[PBEsol on HSE06 geometries] 4H-SiC, copper dopant on a silicon site (CuSi), 4H polytype, charge +1, spin 1, on the hexagonal site of Si, about C1 symmetry: total carbon spin population = 1.41 electrons, total copper spin population = 0.41 electrons, total silicon spin population = 0.18 electrons